DFT results

* MgCdZn2O4 [Cm]: PBE reciprocal of the direction-averaged inverse hole effective mass 0.540 mₑ
* ordered In0.5Ga0.5S, sheet: PBE (remark: doubtful) reciprocal of the direction-averaged inverse hole effective mass 3.698 mₑ